{"compound": "ordered Ga₀.₅Al₀.₅P₀.₇₅Sb₀.₂₅", "space_group": "R3m, rhombohedral", "method": "AM05", "computed energy gap [eV]": 0.00}
{"compound": "C1 Hf4 N1 Si2", "space_group": "P3̄m1, trigonal", "method": "r²SCAN", "density of states within about 0.2 eV of the Fermi energy [states/eV per atom]": 0.330}
{"compound": "intermetallic NbZn₂Ga", "space_group": "P4/mmm, tetragonal", "method": "PET-OMat-S (machine-learned potential)", "remark": "without LO-TO splitting", "top zone-centre optical mode [cm⁻¹]": 237}
{"compound": "ottemannite Sn₂S₃", "space_group": "Pnma, orthorhombic", "system": "-1% (001) biaxial strain", "method": "rVV10", "energy relative to the unstrained structure [meV atom⁻¹]": 0.959, "average in-plane normal stress (+ tensile, − compressive) [GPa]": -0.634}
{"compound": "ordered MgTe₀.₂₅S₀.₇₅", "space_group": "Cm, monoclinic", "method": "SCAN+rVV10", "remark": "doubtful", "direction-averaged hole mass mh (harmonic mean) [m_0]": 0.617}
{"compound": "barium bismuth oxide (BaBi₂O₄)", "space_group": "Cmcm, orthorhombic", "method": "HSE12s", "computed smallest direct gap [eV]": 2.255, "direction-averaged hole mass mh (harmonic mean) [m_0]": 1.126}
{"compound": "potassium indium niobium oxide (K₃InNb₂O₈)", "space_group": "P3̄m1, trigonal", "method": "PBEsol", "direction-averaged hole mass mh (harmonic mean) [m_0]": 2.437, "GH [GPa]": 25.31, "E_VRH [GPa]": 64.16, "stiffness matrix element C11 [GPa]": 98.36, "stiffness matrix element C12 [GPa]": 31.66}
{"compound": "Ca2ZnNi2", "space_group": "Immm", "system": "on the lattice of Ca2MgNi2", "method": "PET-OMat-S (machine-learned potential)", "lowest Γ-point phonon frequency excluding acoustic modes (imaginary reported as negative) [cm⁻¹]": 29.32}
{"compound": "yttrium scandium tungsten oxide (YSc₅WO₁₂)", "space_group": "P1, triclinic", "system": "-2% (001) biaxial strain", "method": "HSE06", "computed energy gap [eV]": 4.72}
{"compound": "intermetallic W₅Ag", "space_group": "Cmmm, orthorhombic", "system": "biaxially strained by +2% in the (001) plane, cell otherwise fixed", "method": "HISS", "computed energy gap [eV]": 0.00}
{"compound": "Ge8 Pb1 Si3", "space_group": "P3m1, trigonal", "system": "at p = 2 GPa", "method": "r²SCAN", "remark": "without LO-TO splitting", "top zone-centre optical mode [cm⁻¹]": 401}
{"compound": "intermetallic Y₂ZnGa₃", "space_group": "P3m1, trigonal", "method": "r²SCAN", "a-axis lattice constant [Å]": 4.341, "c-axis length [Å]": 7.392, "crystal density [g cm⁻³]": 6.226, "average nearest-neighbor distance [Å]": 2.694}